Computed values

| formula | case | functional | ⟨d(Al)⟩ in the domain interior [angstrom] | d_mean(Al) at the domain wall [angstrom] | average Al bond length in the activated state for wall propagation [angstrom] |
|---|---|---|---|---|---|
| 180° domain wall parallel to (213̄0) in AlN (wurtzite, P6_3mc) | IDB* structure, kink-kink separation 2.5 cells, kink-mediated wall motion using the existing kinks, ε_biax = -3% (⊥ polar axis) | r2SCAN+rVV10 | 1.861 | 1.851 | 1.847 |